DFT results

the hafnium zirconium nitride HfZrN2 (space group P-6m2) was studied in PBE (remark: doubtful), where its average v_F equals 4.615 10⁵ m/s.